Calculated properties

Ba2CrTaS6 (space group Fm-3m) | r²SCAN | average Bader charge of Ba: 1.54 e | average Bader charge of Cr: 1.46 e | average Bader charge of Ta: 2.23 e | average Bader charge of S: -1.13 e
ZrNi8 (space group I4/mmm) | r²SCAN | formation energy per atom: -0.12 eV per atom